Calculated properties

| compound | symmetry | method | remark | formation energy [eV/atom] |
|---|---|---|---|---|
| KNaLiAg3P2 | R3m | MS2 | doubtful: it includes the strain energy of another functional's geometry | -0.27 |
| LiNi5 | P-62m | RPA@PBEsol | doubtful: it includes the strain energy of another functional's geometry | 0.01 |
| TaSn2 | P6222 | DFT (LDA) | doubtful: it includes the strain energy of another functional's geometry | 0.01 |
| RuBi2 | Fm-3m | vdW-DF3-opt1 | - | 0.24 |
| Sc3YSe3S3 | R3 | MS0 | doubtful: it includes the strain energy of another functional's geometry | -2.01 |
| Sr5O4Se | C2/m | DFT-PBEsol | - | -2.56 |
| Ru5Si3 | Cmmm | DFT-PBEsol | - | -0.37 |
| Ba2SrNb3O9 | Cmmm | DFT-PBEsol | - | -3.00 |
| KScNb2O6 | I-42m | DFT (LDA) | - | -2.95 |
| NaInAs | C2/m | TM | doubtful: it includes the strain energy of another functional's geometry | -0.33 |
| Mg3Pt2Sn2 | R-3m | DFT-r2SCAN | - | -0.59 |
| TiMnGaC | P-6m2 | MACE-MPA-0 (machine-learned potential) | - | -0.47 |